First-principles data

HSE06-D3(BJ)//r2SCAN+rVV10 with a CCSD(T) cluster correction run on silanol-terminated SiO2(101) in the α-cristobalite structure, αOH = 4.9 OH/nm² (single silanols only), reaction O-MoCl4* + GeH4 → O-MoHCl3* + GeH3Cl (ligand swap with a co-reactant; following O-H* + MoCl5 → O-MoCl4* + HCl; the grafted Mo is bonded to one O of the surface), cell cross-section 1.63 nm² parallel to the surface (remark: not checked against measurements) finished: adsorption energy before reaction (negative if bound) = -0.18 eV, reaction energy (from the separated reactants to the separated products) = 0.20 eV, reaction energy (from the separated reactants to the adsorbed products, before desorption) = -0.41 eV, desorption energy of the gaseous product = 0.61 eV
HSE06-D3(BJ)//r2SCAN+rVV10 run on otherwise H-terminated Si(001)-(2×1) with rebonded SB steps, reaction PH3(g) → PH2* + H* (dissociative adsorption; PH2 goes to the Si atom and H to the Ge atom) at two neighbouring rebonded atoms at a step's foot (bare Si and bare Ge), cell cross-section 4.73 nm² parallel to the surface (remark: not checked against measurements) finished: adsorption energy before reaction (negative if bound) = -1.32 eV, reaction energy (from the separated reactants to the product) = -2.38 eV
ωB97M-V//r2SCAN+rVV10 run on H-passivated Si(110), reaction SiCl4(g) + H* → SiCl3* + HCl(g) (exchange with a surface group; the two bonds swap partners) at a surface Si atom, cell cross-section 1.25 nm² parallel to the surface (remark: not checked against measurements) finished: adsorption energy before reaction (negative if bound) = -0.36 eV, reaction energy (from the separated reactants to the separated products) = 0.73 eV, reaction energy (from the separated reactants to the adsorbed products, before desorption) = 0.50 eV, desorption energy of the gaseous product = 0.23 eV
r2SCAN+rVV10 run on fluorinated (-111) facet of m-HfO2 carrying 18.3 F per square nanometre, ligand transfer F* + BCl3 → Cl* + BFCl2, which hands Cl to a top Hf atom (originally bonded to 5 F and 3 O; already with 2 Cl in place of as many F; already 2.8 Å from its original site), simulation cell with a 1.31 nm² cross-section parallel to the surface (remark: not checked against measurements; the starting surface has a lower form; the surface is metastable, as it has a lower form) finished: adsorption energy before reaction (negative if bound) = -0.80 eV, reaction energy (from the separated reactants to the separated products, in the surface's lowest form found) = -0.42 eV
HSE06-D3(BJ)//r2SCAN+rVV10 run on β-Si3N4(0001) with 6.0 NH2 and 6.0 NH per nm², reaction N-H* + SiH2(NHtBu)2 → N-SiH(NHtBu)2* + H2 (first ligand exchange), 1.50 nm² cell (remark: not checked against measurements) finished: adsorption energy before reaction (negative if bound) = -0.70 eV, reaction energy (from the separated reactants to the separated products) = -1.14 eV, reaction energy (from the separated reactants to the adsorbed products, before desorption) = -1.23 eV, desorption energy of the gaseous product = 0.09 eV
HSE06-D3(BJ)//r2SCAN+rVV10 run on amorphous InGaZnO4 with 6.9 OH groups per square nanometer, reaction O-AlCl2* + H2O → O-AlCl(OH)* + HCl (co-reactant's ligand exchange; following O-H* + AlCl3 → O-AlCl2* + HCl; the grafted Al is bonded to one O and one OH of the surface), cell cross-section 1.16 nm² parallel to the surface (remark: not checked against measurements; one patch of a glass that a learned potential made) finished: adsorption energy before reaction (negative if bound) = -0.84 eV, reaction energy (from the separated reactants to the separated products) = 0.47 eV, reaction energy (from the separated reactants to the separated products, at the best site found) = 0.35 eV, reaction energy (from the separated reactants to the adsorbed products, before desorption) = -0.03 eV, desorption energy of the gaseous product = 0.50 eV
r2SCAN+rVV10 run on hydroxylated α-Al2O3(0001), with 15.3 bridging OH per nm², reaction O-H* + SiH2(NEt2)2 → O-SiH2(NEt2)* + HNEt2 (first ligand exchange), 1.37 nm² cell (remark: not checked against measurements) finished: adsorption energy before reaction (negative if bound) = -0.80 eV, reaction energy (from the separated reactants to the separated products) = -0.79 eV, reaction energy (from the separated reactants to the separated products, at the best site found) = -1.12 eV, reaction energy (from the separated reactants to the adsorbed products, before desorption) = -1.37 eV, desorption energy of the gaseous product = 0.58 eV
HSE06-D3(BJ)//r2SCAN+rVV10 run on (001)-(2×1) surface of Si0.75Ge0.25 strained to silicon (−1.0%), hydrogen-terminated away from the reaction site, reaction Ge2H6(g) → GeH3* + GeH3* (dissociative adsorption) at the two atoms of one dimer (bare Si and bare Si), cell cross-section 2.36 nm² parallel to the surface (remark: not checked against measurements; one random arrangement of the alloy) finished: adsorption energy before reaction (negative if bound) = -0.72 eV, reaction energy (from the separated reactants to the product) = -2.86 eV